Computed values

| Crystal | Symmetry | Method | Remark | top zone-centre optical mode [cm⁻¹] |
|---|---|---|---|---|
| AlSiCN | P3m1 | r²SCAN | without LO-TO splitting | 801 |
| Pb2O(SO4) | C2/m | r2SCAN0 | without LO-TO splitting | 1147 |
| rhombohedral TbCu3S3 | R-3, rhombohedral | r²SCAN | without LO-TO splitting | 332 |
| tetragonal Tl2SeBr4 | I4/mmm, tetragonal | HSEsol | without LO-TO splitting | 169 |
| Ca2ZrO4 | P4122 | r2SCANh | without LO-TO splitting | 659 |
| rhombohedral Sr6BiAl(BO3)6 | R-3, rhombohedral | r²SCAN | without LO-TO splitting | 1342 |
| Cs2SnAs2 | Ibam | r2SCANh | without LO-TO splitting | 232 |
| hexagonal ZnWN2 | P63mc, hexagonal | r2SCANh | without LO-TO splitting | 896 |